First-principles data

substitutional defect S_Te in an unsupported GaTe sheet one monolayer thick
functional: rev-vdW-DF2
remark: not checked against measurements
neutral defect formation energy, μ_S from α-S, μ_Te from solid Te: -0.53 eV

second transition state in the aqueous cleavage of the Si-Si bond of SiF-Si at a corner of a ten-atom cage cut from silicon and capped with H, as on a (111) face (a cluster model of silicon) by F⁻ with NH4⁺, 3 further explicit waters, etchant at 1 mol/L, its parts already together, associative path; at this point: Si-O forms and Si-Si breaks
functional: B3LYP-D4/C-PCM
distance between the central Si and the leaving Si: 4.525 Å
imaginary frequency (absolute value): 72 1/cm
forming Si–O bond distance: 3.205 Å
angle of the bond being formed to the leaving-group bond: 47 deg

gaseous GaMe(OMe)2, name: dimethoxo(methyl)gallium
functional: binary-encounter-Bethe (BEB) theory on Hartree-Fock orbitals with an ωB97M-V threshold
remark: this method missed its lab check
maximum total EI cross section: 14.2 Å²

FE Hf0.5Zr0.5O2(111) (Pca2_1) between (111)-oriented rhodium plates with no voltage across them, 6 cation planes thick, ordered alloy, fcc Rh strained to fit the film, abrupt single-domain model, polarization counted from cubic fluorite, polarized from bottom to top, with one O vacancy just under cation plane 6 from the bottom (by its place in the cubic fluorite), on a site that is fourfold in the bulk, one per 45 Å², neutral cell
functional: r2SCAN+rVV10
remark: not checked against measurements; includes a slide or shear of the stack
vacancy formation energy E_f (O2 reference at 0 K, no correction): 5.64 eV

calcium and tantalum co-doped ZrO2, antipolar orthorhombic phase (Pbca), at 6.25% and 12.5% of cation sites, respectively, stress-free, one quasi-random Zr26Ta4Ca2O64 cell
functional: r2SCAN+rVV10
effective coordination number of O: 3.3
average bond length lav of O: 2.132 Å

a bilayer of GaSe-type GaInSe2 (Se-In-Ga-Se from the bottom) on ZrSe2 in AbC AccA stacking, sites lettered from the bottom, anions in capitals, strained to a common lattice
functional: rev-vdW-DF2
remark: not checked against measurements; sensitive to the choice of valence shells
interlayer spacing d (between the facing atomic planes): 3.049 Å

ordered Ga0.125Al0.875N [Cm], Mn_{Al}, an ordered alloy, on the 4b site with 4 N neighbours at a mean 1.89 Å
functional: r2SCAN with HSE06 band edges
remark: less sure for a partly filled d or f shell; the host's gap may be too narrow; this method missed its lab check
(+2/+1) defect level above the top of the valence band: 1.12 eV
(+2/+1) defect level below the bottom of the conduction band: 4.11 eV
(+1/0) defect level above the top of the valence band: 1.71 eV
(+1/0) defect level below the bottom of the conduction band: 3.52 eV
(0/-1) defect level above the top of the valence band: 2.65 eV
(0/-1) defect level below the bottom of the conduction band: 2.57 eV

hydroxylated α-Al2O3(0001), with 15.3 bridging OH per nm², reaction O-AlBr2* + H2O → O-AlBr(OH)* + HBr (co-reactant's ligand exchange; following O-H* + AlBr3 → O-AlBr2* + HBr; the grafted Al is bonded to one O and two OH of the surface), 1.37 nm² cell
functional: RPBE//r2SCAN+rVV10
remark: not checked against measurements; other bonds change too
net reaction energy including product desorption, from separated reactants to separated products: 0.18 eV
energy of the adsorbed products relative to the separated reactants, before desorption: 0.03 eV
desorption energy of the gaseous product: 0.15 eV

Ga/V co-substituted anatase TiO2 with 1 Ga and 1 V on the Ti sublattice per 16 f.u., lowest arrangement found, stress-free, space group P1
functional: HSE06 on r2SCAN+rVV10 geometries
remark: not checked against measurements
calculated energy gap: 3.41 eV

free-standing wurtzite (P6_3mc) AlN(0001) slab with 6 cation layers, 2×2 cell, with 4 × (Cl⁻ added on the positive face and H⁺ added on the negative face) per 33 Å² cell
functional: PBEsol on r2SCAN+rVV10 geometries
remark: not checked against measurements; unsure, as the film's gap is nearly or fully closed in r2SCAN+rVV10; includes the effect of the field from its faces' net charge; the bare film is only metastable
reaction energy relative to the bare film per pair of charges added to the surfaces, with uptake of HCl (negative if favorable): -3.367 eV

short-circuited capacitor of (100)-oriented tetragonal Hf0.5Zr0.5O2 (space group P42/nmc) with (0001)-oriented ruthenium electrodes, 8 cation planes thick, ordered alloy, clamped to the polar phase's lattice, pseudocubic indices, fourfold axis in the plane along the polar phase's long axis, hcp Ru strained to fit the film, abrupt single-domain model
functional: LDA on r2SCAN+rVV10 geometries
remark: not checked against measurements; the electrode is strained by up to 5.9%
abs(Ez) in the film: 0.4 MV/cm

additional F atom in a-Ti47N33O20, mean over cells, most stable site half filled in equilibrium with ideal F2 gas
functional: PBEsol on rescaled r2SCAN geometries
remark: not checked against measurements; a site's energy may be too low, if the glass itself settled; a most stable site has a host atom moved to another place, and a lower one may have been missed; the glass itself settled at a site, which makes this unsure; a cell of the glass isn't fully settled; a learned potential made the glass
log10 of the gas pressure in bar at 25 °C: -151.5
log10 of the gas pressure in bar at 100 °C: -119.4
log10 of the gas pressure in bar at 400 °C: -62.5